Calculated properties

cubic ordered BaZr0.5Hf0.5O3 (space group #225) by DFT-r2SCAN (remark: doubtful) → directionally averaged hole effective mass (harmonic mean) 1.259 m_e
Sc2In2GaN5 (space group Cm) by MS2 → directionally averaged hole effective mass (harmonic mean) 0.473 m_e